{"formula": "Li₆MgGa₂", "sg": "#166", "xc": "r2SCAN", "formation energy [eV/atom]": -0.20}
{"formula": "Sc₂Ni₂Si₃", "sg": "#63", "xc": "r2SCAN", "shear modulus [GPa]": 97, "Young's modulus [GPa]": 237}
{"formula": "spinel MgV2O4", "sg": "Fd-3m", "xc": "r2SCAN", "computed least direct gap [eV]": 0.55}
{"formula": "NbAg₂(10-11) surface", "sg": "#191", "xc": "r2SCAN", "work function [eV]": 4.34}